## CoMnSc<sub>2</sub>O<sub>6</sub> [#14]
r2SCAN+U results
C<sub>44</sub>: 100 GPa
C<sub>55</sub>: 67.4 GPa
C<sub>66</sub>: 102 GPa
C<sub>15</sub>: -7.7 GPa
C<sub>25</sub>: -7.3 GPa
C<sub>35</sub>: 6.1 GPa

## U3F12·H2O [Cm]
r2SCAN+U results
C<sub>11</sub>: 118 GPa
C<sub>12</sub>: 68.1 GPa
C<sub>13</sub>: 56.1 GPa
C<sub>22</sub>: 145 GPa
C<sub>23</sub>: 41.7 GPa
C<sub>33</sub>: 141 GPa

## Fe<sub>3</sub>TiV<sub>2</sub>(PO<sub>4</sub>)<sub>6</sub> [#1]
r2SCAN+U results
C<sub>45</sub>: -5.2 GPa
C<sub>46</sub>: -0.4 GPa
C<sub>56</sub>: 10.2 GPa

## Mg<sub>2</sub>Rh<sub>3</sub>Sb [#164]
r²SCAN results
C<sub>11</sub>: 268 GPa
C<sub>12</sub>: 104 GPa
C<sub>13</sub>: 93.1 GPa
C<sub>33</sub>: 280 GPa
C<sub>44</sub>: 64.9 GPa
C<sub>14</sub>: -16.2 GPa

## Y<sub>2</sub>Co<sub>2</sub>In [#71]
r²SCAN results
C<sub>11</sub>: 116 GPa
C<sub>12</sub>: 49.7 GPa
C<sub>13</sub>: 69.0 GPa
C<sub>22</sub>: 121 GPa
C<sub>23</sub>: 34.9 GPa
C<sub>33</sub>: 103 GPa

## RbKCO3 [C2/c]
r²SCAN results
remark: elastically unstable
C<sub>44</sub>: -1.7 GPa
C<sub>55</sub>: 11.9 GPa
C<sub>66</sub>: 27.0 GPa
C<sub>15</sub>: -10.9 GPa
C<sub>25</sub>: -3.9 GPa
C<sub>35</sub>: -1.4 GPa

## Y<sub>2</sub>Ni<sub>3</sub>Ir [#166]
r²SCAN results
C<sub>11</sub>: 220 GPa
C<sub>12</sub>: 121 GPa
C<sub>13</sub>: 107 GPa
C<sub>33</sub>: 233 GPa
C<sub>44</sub>: 54.1 GPa
C<sub>14</sub>: 11.3 GPa

## NiGeAs [#31]
r²SCAN results
C<sub>44</sub>: 112 GPa
C<sub>55</sub>: 41.9 GPa
C<sub>66</sub>: 110 GPa

## Cr<sub>4</sub>SnSe<sub>8</sub> [#166]
r²SCAN results
C<sub>11</sub>: 96.1 GPa
C<sub>12</sub>: 35.0 GPa
C<sub>13</sub>: 24.3 GPa
C<sub>33</sub>: 47.7 GPa
C<sub>44</sub>: 25.4 GPa
C<sub>14</sub>: -6.8 GPa

## Mg2TiNbN4 [P2/m]
r²SCAN results
C<sub>44</sub>: 131 GPa
C<sub>55</sub>: 129 GPa
C<sub>66</sub>: 194 GPa
C<sub>15</sub>: 8.1 GPa
C<sub>25</sub>: -7.3 GPa
C<sub>35</sub>: -1.7 GPa

## CaLaCr<sub>2</sub>O<sub>6</sub> [#31]
r2SCAN+U results
C<sub>11</sub>: 281 GPa
C<sub>12</sub>: 129 GPa
C<sub>13</sub>: 142 GPa
C<sub>22</sub>: 310 GPa
C<sub>23</sub>: 133 GPa
C<sub>33</sub>: 329 GPa

## C<sub>8</sub>H<sub>10</sub>Cd<sub>2</sub>N<sub>4</sub>O<sub>10</sub>S [#2]
r2SCAN+rVV10 results
C<sub>45</sub>: -1.6 GPa
C<sub>46</sub>: 0.9 GPa
C<sub>56</sub>: -2.6 GPa

## ZnNiHfO<sub>4</sub> [#74]
r2SCAN+U results
C<sub>11</sub>: 240 GPa
C<sub>12</sub>: 106 GPa
C<sub>13</sub>: 134 GPa
C<sub>22</sub>: 355 GPa
C<sub>23</sub>: 128 GPa
C<sub>33</sub>: 209 GPa

## RuPtP [#62]
r²SCAN results
C<sub>11</sub>: 366 GPa
C<sub>12</sub>: 257 GPa
C<sub>13</sub>: 97.1 GPa
C<sub>22</sub>: 336 GPa
C<sub>23</sub>: 173 GPa
C<sub>33</sub>: 397 GPa

## BaLaGaS<sub>4</sub> [#11]
r2SCAN+rVV10 results
remark: elastically unstable
C<sub>46</sub>: -5.4 GPa

## tavorite-type lithium cobalt fluorosulfate
r2SCAN+U results
C<sub>45</sub>: 6.2 GPa
C<sub>46</sub>: 3.5 GPa
C<sub>56</sub>: 5.0 GPa